First-principles data

RPBE gives hcp Ru asymmetric 70° GB (10 -6 -4 1)/(8 -6 -2 -9) with interstitial S (site no. 11 of 76 in order of increasing energy from a machine-learning potential, 0.99 solutes per nm²) (remark: not checked against measurements) an E_seg relative to the most stable site in bulk Ru (negative if bound) of -2.39 eV.